{"formula": "rock salt AlN with Gd on 16.7% of the cation sites", "case": "stress-free, one quasi-random Al40Gd8N48 cell", "xc": "r²SCAN+rVV10", "effective coordination number of Al": 5.2, "mean bond length of Al [Å]": 2.031, "effective coordination number of Gd": 5.7, "mean bond length of Gd [Å]": 2.309, "effective coordination number of N": 4.9, "mean bond length of N [Å]": 2.054}
{"formula": "GaSb", "sg": "#216", "case": "30° Shockley partial dislocation, Burgers vector 1/6⟨112⟩, line along ⟨110⟩, glide plane (111), core structure: Ga core: glide set, with its core atoms paired along the line; Sb core: glide set, unreconstructed, dipole array with cores 21 Å apart", "xc": "r2SCAN", "remark": "not checked against measurements; the cell has little or no gap, so it may not be converged", "smallest bond angle (at the Ga core) [degrees]": 87, "largest bond angle (at the Ga core) [degrees]": 130}
{"formula": "In-Ga-Zn oxide (amorphous, 1:2:1 metal atomic ratio)", "case": "O atom (bonded to 1 In, 2 Ga and 1 Zn; 3.17 Å from the defect) at interstitial H (charge -1; as a hydroxyl; nearest metals Zn at 2.3 Å, Ga at 2.4 Å, Zn at 2.9 Å, In at 2.9 Å and Ga at 3.0 Å)", "xc": "HSE06 on r²SCAN geometries", "remark": "such values missed their lab check; a learned potential made the glass; metals trap two of the electrons, and in HSE06 such forms are almost never as stable as charge +1; includes a lasting rearrangement of the glass", "quadrupole coupling C_Q of ¹⁷O [MHz]": -3.28}
{"formula": "amorphous InGaZnO₄", "case": "In atom (neighbours O at 2.11, 2.12, 2.17, 2.18, 2.24 and 2.51 Å; nearest metal Ga at 3.08 Å; 5.15 Å from the defect) at an O vacancy holding one H (charge 0; as H on metal; the missing O was bonded to 2 Ga and 1 Zn; nearest metals Zn at 1.8 Å, Ga at 1.9 Å, Ga at 1.9 Å, Zn at 3.2 Å and In at 3.3 Å)", "xc": "r2SCAN", "remark": "not checked against measurements; a learned potential made the glass; it may ionize in a larger cell; this method's Ga and In couplings were 30 to 70% too small in two measured radicals; the isotropic part lacks core polarization; this form is never the stable one in HSE06", "isotropic ¹¹⁵In hyperfine coupling [MHz]": 242, "principal ¹¹⁵In hyperfine value (smallest in size) [MHz]": 238, "principal ¹¹⁵In hyperfine value (middle in size) [MHz]": 238, "principal ¹¹⁵In hyperfine value (largest in size) [MHz]": 250}
{"formula": "β-Si3N4(0001) with 6.0 Cl and 6.0 NH per nm²", "case": "surface N atom (bonded to 3 Si; 3.2 Å below the surface's top heavy atom; one of 12 alike)", "xc": "PBEsol ΔSCF on r²SCAN+rVV10 geometries", "remark": "its lab check passed, but had no case like this", "core-level N 1s binding energy (from the vacuum level, calibrated to one measured line) [eV]": 402.92}
{"formula": "Σ5 (210)[001] symmetric tilt grain boundary in diamond-cubic C", "xc": "PBEsol", "remark": "not checked against measurements", "work of separation [J/m²]": 9.48}
{"formula": "NaSn₅", "sg": "#113", "case": "r2SCAN structure", "xc": "PBEsol + Boltzmann transport with a constant mean free path", "remark": "the same calculation in r2SCAN missed its lab check; so anisotropic that a polycrystal's value can lie far from the mean", "ordinary weak-field Hall coefficient at 295 K (negative if electron-like) (field along a) [×10⁻¹⁰ m³/C]": -16.9, "ordinary weak-field Hall coefficient at 295 K (negative if electron-like) (field along c) [×10⁻¹⁰ m³/C]": -0.257, "ordinary weak-field Hall coefficient at 295 K (negative if electron-like) (averaged over directions) [×10⁻¹⁰ m³/C]": -11.4}
{"formula": "the reaction Ru(CH2CHCH2)2(cod)* → Ru(CH2CHCH2)(cod)* + CH2CHCH2* on Ru(0001)", "case": "cod: 1,5-cyclooctadiene", "xc": "optB88-vdW//rev-vdW-DF2", "remark": "this method puts whole depositions too far uphill", "reaction energy (each species adsorbed separately) [eV]": -2.00}